First-principles data

1. cubic TaN(100)/trigonal MgO2H2(0001) junction: r2SCAN+rVV10 (remark: this method failed a lab check: work of separation) work of separation 0.557 J/m²